Calculated properties

compound; case; functional; remark; result
NH2 adsorbed on PF3-precovered Rh(111) with 3.0 PF3 per nm²; periodic surface cell of 1.01 square nanometres; rev-vdW-DF2; this method missed its lab check on clean surfaces; "formation energy (against NH3(g) and H2(g)) -0.54 eV; change in adsorption energy from the clean surface (positive if weaker) -0.06 eV"
SiHF2/Ir(100); -; RPBE//rev-vdW-DF2; the same calculation in rev-vdW-DF2 missed its lab check; formation energy (against HF(g), SiH4(g) and H2(g)) -3.08 eV